| Crystal | Case | Theory | Remark | Trap energy E_T − E_V for the +7/+5 transition, with respect to the a-In₂O₃ valence band [eV] |
|---|---|---|---|---|
| substitutional N on an O site near the amorphous HfO₂/amorphous In₂O₃ interface | 5.5 Å deep in a-In₂O₃, measured from interface 1 | HSE06 hybrid DFT | one site in one model; the glass itself may hold the carrier; includes a wider rearrangement of the stack; a lower state of another sort isn't counted; an unsure charge correction; this method missed its lab check | 1.53 |